First-principles data

H on Se's site in free-standing monolayer 1T-PtSe2
functional: HSE06
remark: such sites, shapes and spins missed their lab check
d$_{min}$(H–Pt) in charge state -1: 1.56 Å
Bader net charge on hydrogen in charge state -1: -0.03 e